First-principles data

Formula; Case; Functional; Remark; Spin splitting of the valence band edge (minority minus majority) [eV]
N-doped SiGe (F-43m, 6.25% of Si sites substituted, 1.5×10²¹ cm⁻³); ordered alloy, periodic array of neutral dopants, at the undoped r2SCAN lattice, no spin-orbit coupling; HSE06 on r²SCAN geometries; "not checked against measurements; unreliable, as the coarse k-mesh may polarize the carriers falsely; its carriers are neither clearly free nor bound"; 0.012